Simulation summary

When the (11-20) surface of CaCuP [P63/mmc] (8.1 Å film) is calculated with DFT-PBE, the surface energy is 1.05 J/m².
When the (110) surface of Ta2MoCo [Fm-3m] (8.8 Å film) is calculated with DFT-PBEsol, the surface energy is 2.72 J/m².
We ran DFT-PBEsol on the ordered PdGe₀.₅Si₀.₅ (010) surface [P2₁/m] (film 5.2 angstroms in thickness) and found that its surface energy is 1.40 J/m².
We ran MACE-MPA-0 (machine-learned potential) on the monoclinic GaInO₃ (100) surface (film 19.0 angstroms in thickness) and found that its surface energy is 0.40 J/m².
When the rock-salt HfC (001) surface [Fm3̄m] (film 13.9 angstroms in thickness) is calculated with DFT-PBE, the surface energy is 1.71 J/m². In experiments on HfC (phase not stated), the mean surface energy is 2.13 J/m² (1723 K, multiphase equilibrium).
We ran MACE-MPA-0 (machine-learned potential) on the Cs₃OCl (010) surface [Pnma] (film 9.0 angstroms in thickness) and found that its surface energy is 0.13 J/m².
We ran DFT-PBE on the Hf₃Sb (0001) surface [P6₃/mmc] (film 7.7 angstroms in thickness) and found that its surface energy is 1.20 J/m².
When the In₄NPAs₂ (112̄0) surface [R3m] (film 8.1 angstroms in thickness) is calculated with DFT-r2SCAN (remark: doubtful: it includes the strain energy of another functional's geometry), the surface energy is 0.42 J/m².
When the (010) surface of TaWN2 [Pmc21] (11.7 Å film) is calculated with PET-MAD-S 1.6 (machine-learned potential), the surface energy is 2.64 J/m².
When the (11-20) surface of ScNbCo2Sb2 [R3m] (8.3 Å film) is calculated with rSCAN (remark: doubtful: it includes the strain energy of another functional's geometry), the surface energy is 1.82 J/m².
When the Ti₂HfN₃ (110) surface [I4/mmm] (film 8.7 angstroms in thickness) is calculated with AM05 (remark: doubtful: it includes the strain energy of another functional's geometry), the surface energy is 1.56 J/m².
When the (11-20) surface of Al5P3As2 [R3m] (7.9 Å film) is calculated with DFT-PBE, the surface energy is 0.79 J/m².
We ran DFT-PBEsol on the arsenopyrite-type CoSb₂ (001) surface (film 5.8 angstroms in thickness) and found that its surface energy is 0.90 J/m².
We ran DFT (LDA) on the (100) surface of AgLiS [Cmcm] (4.5 Å film) and found that its surface energy is 0.43 J/m².
We ran PET-OMat-S (machine-learned potential) on the Cu₃Mn₂ (100) surface [C2/m] (film 11.0 angstroms in thickness) and found that its surface energy is 1.78 J/m².
We ran SCAN on the VNbO₅ (010) surface [Cm] (film 9.3 angstroms in thickness) (remark: doubtful: it includes the strain energy of another functional's geometry) and found that its surface energy is 0.72 J/m².